DFT results

the reaction Ru(CH3)Cp(CO)2* → RuCp(CO)2* + CH3* on Ru(0001) precovered with 7.5 NH per nm², 1.59 nm² cell
functional: harmonic transition-state theory on optB88-vdW//rev-vdW-DF2
remark: the same calculation in rev-vdW-DF2 missed its lab check on clean surfaces' barriers; the layer has a lower arrangement that the search missed; may be too fast, as any rise to the separated fragments isn't counted
log₁₀ of the forward rate constant kf (s⁻¹) at 200 °C: 2.5
log₁₀ of the forward rate constant kf (s⁻¹) at 300 °C: 4.3
log₁₀ of the forward rate constant kf (s⁻¹) at 400 °C: 5.6
log10(reaction probability per collision from the gas) at 300 °C, site blocking by the layer ignored: 0.0